Simulation summary

crystal	system	theory	remark	result
H-occupied O vacancy in amorphous In-Sb oxide with In:Sb = 5:1	average over sites	DD-PBE0	a learned potential made the glass; not checked against measurements; in r2SCAN it would probably ionise first at some sites	smallest single-jump barrier for metal-bonded H to form a hydroxyl group, charge state +1 0.92 eV; E$_{a}$,min of a single metal-to-metal H hop, q = +1 1.75 eV
interstitial molecular O$_{2}$ in amorphous Ga$_{2}$O$_{3}$	averaged over void-adjacent sites	HSE06 (relaxed in HSE06)	a learned potential made the glass; not checked against measurements; only 4 of 8 sites gave a value; it may sooner change its charge at most sites; a lower hop is often missed; one hop doesn't show how mobile it is; the sites that gave a value needn't be typical	barrier height of the easiest single hop of O$_{2}$ to a new site, charge state 0 2.79 eV